DFT results

[r2SCAN with semicore states] In-Ga-Zn oxide (amorphous, 2:1:2 metal atomic ratio), In atom (bonded to 6 O at 2.08 to 2.40 Å), sample 2, generated by quenching, no defect introduced (remark: such values missed their lab check, which had only other elements; a learned potential made the glass): ¹¹⁵In nuclear quadrupole coupling constant (C_Q) = 268 MHz
[DD-PBE0 on HSE06 geometries] monoclinic HfO2 in P21/c, Ni on Hf's site, charge -2, spin 1, about C1 symmetry, nucleus: O with 2 Hf at 1.99 to 2.01 Å and 1 Ni at 2.05 Å, 2.05 Å from the atom with the most spin (remark: the sign means little, as η is near 1): nuclear quadrupole coupling constant of ¹⁷O = -0.87 MHz
[HSE06] 4H-carborundum, Pt at an interstitial site, total spin moment of 1 μB in the -1 charge state and 0 μB in the -2 charge state (remark: such values missed their lab check): PL FWHM (0 K, hole capture, initial charge -2) = 0.40 eV
[r2SCAN] amorphous Al2O3 layer between (110)-oriented molybdenum electrodes with an additional 6.2 oxygen atoms per square nanometre, O atom (bonded to 1 Nb at 2.04 Å and 3 Mo at 2.09 to 2.16 Å; bonded to the added Nb; 1.3 Å outside the electrode's outer plane) at Nb on Al's site (2.1 Å into the amorphous Al2O3 from the electrode's outer plane) in a stack (remark: one small model of the interface; the stack has a lower, rebuilt form): oxygen net charge from Bader partitioning of the ground-state density = -1.20 e
[DD-PBE0] amorphous InGaZnO4 (quenching rate = 3 K/ps) with one O atom replaced by N, averaged over sites (remark: a learned potential made the glass; not checked against measurements, and a related check on crystals missed; a single hole may be bound too weakly): effective electron–electron correlation energy U = 0.01 eV
[r2SCAN+rVV10] a 2-atom Zn cluster on bare α-Al2O3(0001), lowest flat-lying form: d_min(Zn-Zn) in the cluster = 2.44 angstrom, shortest distance to a surface O atom = 2.04 angstrom, Σq_Bader over the cluster atoms = 0.08 e, Hirshfeld net spin population N↑ − N↓ of the cluster = 0.0 Bohr magnetons, adhesion energy from a single-point free-cluster reference at the supported geometry (positive if bound) = 1.39 eV
[r2SCAN+rVV10] wurtzite AlN with In on 16.7% of the cation sites and Y on 16.7% of the cation sites, stress-free, one quasi-random Al32In8Y8N48 cell: clamped static relative permittivity perpendicular to the c axis = 9.74, static dielectric constant along c at fixed strain = 11.72
[optB88-vdW//rev-vdW-DF2] Si(CH3)3* → Si(CH3)2* + CH3* on Cu(111) (remark: not checked against measurements): surface reaction energy ΔE, each adsorbate in its own cell = 0.91 eV
[rev-vdW-DF2] Mo/N-terminated β-Mo2N(001) with adsorbed PH (remark: this method missed its lab check; the program warned about an electronic state): formation energy ΔEf with respect to gaseous PH3 and H2 = -2.44 eV
[rev-vdW-DF2] RhCl3 adsorbed on the Al/Rh termination of RhAl(110) (remark: some starts fell apart, so it may be short-lived): shortest Rh-Al distance (adsorbate Rh, surface Al) = 2.53 angstrom, shortest adsorbate-surface Rh-Rh bond length = 2.62 angstrom, shortest Cl-Rh distance (adsorbate Cl, surface Rh) = 2.48 angstrom, shortest Cl-Al distance (adsorbate Cl, surface Al) = 2.55 angstrom, maximum Rh–Cl bond distance in the adsorbate = 2.55 angstrom
[r2SCAN molecular dynamics] bare Si(100), with buckled dimers (p(2×2)), one impact of a neutral 50 eV Ar atom, incident at 75° from the normal, on a line that passes 0.90 Å from Si at the top and 1.96 Å from Si 0.7 Å below the top, slab at 0 K, depths below the host's highest atom, negative above it (remark: one trajectory, not a mean): projectile–nearest-atom separation at 112.8 fs = 3.89 angstrom
[one-shot HSE06 on r2SCAN+rVV10 orbitals and geometries] isolated slab with 6 metal-atom layers built from bulk P21/c ZrO2 in the (010) orientation, 2 O_ads (peroxide)/27 Å² on each face (remark: not checked against measurements; the k-mesh can miss a band edge): ionisation energy (mean of both faces) = 8.57 eV, E_vac − E_CBM averaged over both faces = 3.72 eV, computed band-gap energy (counting any surface states) = 4.85 eV
[transition-state theory on HSE06-D3(BJ)//r2SCAN+rVV10] Cu2O(100) with a bridging OH density of 5.6 nm⁻², as a model of the native oxide on Cu, reaction RuCp2 → C10H9Ru* + H* (by C-H scission; RuCp2 = bis(cyclopentadienyl)ruthenium), supercell area 1.43 nm², p_gas = 10 Pa (remark: r2SCAN+rVV10 missed its lab check on sticking probabilities; a by-product's leaving isn't counted; a higher saddle may lie on the way; the product can fall back, so it assumes a further step that takes 1 s): lg(r_net / s⁻¹) per site, competing pathways excluded, T = 150 °C = -10.4, lg(r_net / s⁻¹) per site, competing pathways excluded, T = 250 °C = -8.3, lg(r_net / s⁻¹) per site, competing pathways excluded, T = 350 °C = -6.8, lg(r_net / s⁻¹) per site, competing pathways excluded, T = 450 °C = -6.3
[r2SCAN] zinc monosulfide in F-43m, 60° perfect dislocation, Burgers vector 1/2⟨110⟩, line along ⟨110⟩, glide plane (111), core structure: glide set, with a 5/7 ring and a single period, dipole array with cores 19 Å apart (remark: not checked against measurements): total dislocation energy per unit length, core plus elastic, averaged over the S and Zn cores = 1.056 eV/Å, prelogarithmic energy factor = 0.341 eV/Å, volume change per unit dislocation length, S/Zn core average = 0.3 Å³/Å
[r2SCAN+rVV10] Si30C10O55H30 model of organosilicate glass (SiCOH) with a methyl-to-silicon ratio of 1:3, reaction Si-CH3 + HF → Si-F + CH4 of one molecule with one Si-CH3 bond, at one 1.83 Å bond picked for a low product, with the attacked Si bonded to 3 O and 1 C, and the leaving C to 3 H and 1 Si at angles of 110°, 111° and 112° to the bond, at the transition state (remark: the glass is a bond-switching model): magnitude of the imaginary frequency with all other glass atoms fixed = 783 cm^-1, Si–C distance (attacked atom to leaving atom) = 2.06 angstrom, distance between the attacked Si and the F of the molecule = 1.94 angstrom, d(F_molecule–H_transferred) = 1.20 angstrom, d(C_leaving–H_transferred) = 1.33 angstrom
[r2SCAN] asymmetric 51.7° grain boundary (6 -8 5)/(2 0 -1) (Σ25) in fluorite NiSi2 (remark: not checked against measurements): interfacial energy of the grain boundary = 1.08 J/m²